Computed values

formula & space group & theory & result \\
\hline
AgBO$_2$ & C2/m & r2SCAN+rVV10 & CBM effective mass 0.69 m0 \\
Co$_2$VSi$_3$ & P$\bar{4}$m2 & MVS & near-Fermi-level density of states (DOS, window half-width ≈ 0.4 eV) 0.433 states/eV per atom \\